First-principles data

According to r²SCAN+rVV10, a surface O atom (bonded to 3 In, and to Mo of the adsorbate; 0.3 Å below the adsorbate-free surface's top heavy atom) beside intact adsorbed MoO2Cl2 on bare (111) surface of cubic bixbyite In<sub>2</sub>O<sub>3</sub> (areal coverage of 0.56 per square nanometer) (remark: at best metastable, as a reacted form is lower) has a min. O-In bond distance of 2.25 angstrom, a d<sub>max</sub>(O–In) of 2.27 angstrom and a r(O_surf–Mo_ads) of 1.99 angstrom.